Calculated properties

[r²SCAN] B₂CS (space group I4̄2d): theoretical electronic band gap = 1.6 eV
[HSE06] AlCH (space group P4/nmm): theoretical electronic band gap = 1.8 eV